Calculations on TiCu4Zn (space group F-43m) with DFT (r2SCAN) yield a reflection dip wavelength λ_dip of 570 nm and a reflectance at the dip of 58 %. Calculations on NaRuOBr4 (space group C2/m) with r²SCAN+rVV10 yield a ΔEf of -0.85 eV per atom.